DFT results

rev-vdW-DF2 run on otherwise H-passivated Si(001)-(2×1) surface, band of the Si-Cl stretch of Cl bonded to Si (2 modes per cell) at the reacting site after the step SiH2Cl2(g) → SiH2Cl* + Cl* (at the two atoms of one dimer (bare Si and bare Ge)), slab model with a cell area of 2.4 nm² (remark: the product may have lower forms) finished: bond length averaged over the stretching bonds = 2.083 Å
rev-vdW-DF2 run on α-cristobalite SiO2(101) with 4.9 single silanols per nm², band of the symmetric C-H stretch of CH3 bonded to Si (2 modes per cell) at the reacting site after the step O-H* + SiMe3Cl → O-SiMe2Cl* + CH4, 1.6 nm² cell (remark: the product may have lower forms) finished: bond length averaged over the stretching bonds = 1.103 Å
rev-vdW-DF2 run on OH-terminated α-Al₂O₃(0001) with 15.3 bridging OH nm⁻², band of the O-H stretch of hydrogen-bonded OH bonded to two Al (7 modes per cell), slab model with a cell area of 1.4 nm² finished: bond length averaged over the stretching bonds = 0.986 Å
r2SCAN+rVV10 run on β-Si₃N₄(0001) functionalized with NH₂ at 6.0/nm² and NH at 6.0/nm², band of the antisymmetric N-C stretch of CH3 bonded to N (mixed with the skeletal bend at Hf bonded to five N; rock of CH3 bonded to N; 2 modes per cell) at the reacting site after the step N-H* + Hf(NMe2)4 → N-Hf(NMe2)3* + HNMe2, slab model with a cell area of 1.5 nm² (remark: the product may have lower forms) finished: bond length averaged over the stretching bonds = 1.447 Å, Cartesian spring constant between the bonded atoms along the internuclear axis = 20.2 eV/Å², weight of the assigned motion in the band = 57 %
r2SCAN+rVV10 run on fluorinated monoclinic ZrO2(-111), with 18.0 F per nm², band of the antisymmetric Zr-F stretch of F bonded to three Zr (mixed with the Zr-F stretch of F bonded to two Zr; 3 modes per cell), slab model with a cell area of 1.3 nm² finished: bond length averaged over the stretching bonds = 2.187 Å, Cartesian spring constant between the bonded atoms along the internuclear axis = 5.7 eV/Å², weight of the assigned motion in the band = 48 %
PBEsol run on clean GaN(10-10), band of the antisymmetric Ga-N stretch of NH bonded to three Ga (mixed with the skeletal bend at NH bonded to three Ga; 2 modes per cell) at the reacting site after the step H2O(g) → OH* + H* (at two bonded surface atoms (bare Ga and bare N)), slab model with a cell area of 1.3 nm² (remark: the product may have lower forms) finished: bond length averaged over the stretching bonds = 1.945 Å
r2SCAN+rVV10 run on hydroxylated monoclinic HfO2(-111), with 2.3 terminal OH and 2.3 bridging OH per nm², band of the O-H stretch of hydrogen-bonded OH bonded to two Hf (one mode per cell) at the reacting site after the step O-H* + SiMe3Cl → O-SiMe3* + HCl, 1.3 nm² cell (remark: the product may have lower forms) finished: bond length averaged over the stretching bonds = 0.980 Å, Cartesian spring constant between the bonded atoms along the internuclear axis = 41.2 eV/Å², H···O H-bond distance = 1.96 Å
rev-vdW-DF2 run on hydroxylated w-ZnO(0001) with a bridging OH density of 5.6 nm⁻², band of the Zn-O stretch of O bonded to Mo and Zn (mixed with the skeletal bend at Mo bonded to Cl and four O; one mode per cell) at the reacting site after the step O-H* + MoO2Cl2 → O-MoO2Cl* + HCl, slab model with a cell area of 1.1 nm² (remark: the slab has an unscreened polarization field; the product may have lower forms) finished: bond length averaged over the stretching bonds = 1.992 Å